According to r2SCAN+rVV10, a surface O atom (bonded to 2 Hf, and to C of the adsorbate; 2.2 Å below the adsorbate-free surface's top heavy atom) beside intact adsorbed CH2 on amorphous HfO$_2$ with 6.7 OH groups/nm² (coverage 0.84 per nm²) (remark: one small patch, and a learned potential made the glass; at best metastable, as a reacted form is lower; a bond of the surface opens) has an O-Hf bond length (min) of 2.13 Å, a longest O–Hf bond length of 2.16 Å and an O–C bond length to the adsorbate of 1.44 Å.